DFT results

Crystal & Case & Functional & Remark & Result \\
\hline
AlN & Mg–Y defect pair (Mg(Al)–Y(Al)), most stable configuration of each charge state & HSEsol & not checked against measurements & minimum eigenvalue of the elastic dipole tensor P(q = +1), electron chemical potential at the VBM (positive for a defect that expands the host) 19.8 eV; middle of the three eigenvalues of the elastic dipole P, charge state q = +1, Fermi level pinned at the VBM, P > 0 for expansion 21.7 eV; P1 in the +1 charge state for EF = Ev (elastic dipole principal values ordered P1 ≥ P2 ≥ P3, positive for dilatation of the crystal) 24.3 eV \\
gaseous Ni(CO)3(CNMe) & name: tricarbonyl(methyl isocyanide)nickel & r2SCAN-D4//ωB97X-D3(BJ) & not checked against measurements; the double hybrid and the other functionals disagree & adiabatic electron affinity (anion is a weakly bound complex of fragments) 0.40 eV \\